Within GFN1-xTB (tight binding), HfPd8 [I4/mmm] (+3% uniaxial strain along [001]) is found to have a strain energy per atom of 3.453 meV/atom and a stress along the uniaxial loading direction (positive for tension) of 2.298 GPa.
Within EAM (force field), NiTi [P-3] (-1% uniaxial strain along [0001]) (remark: doubtful) is found to have a strain energy per atom of 1.027 meV/atom and a stress along the uniaxial loading direction (positive for tension) of -2.357 GPa.